CaCeReH6 (F-43m) | HSE06 | theoretical smallest valence-to-conduction band separation at the same k-point: 2.90 eV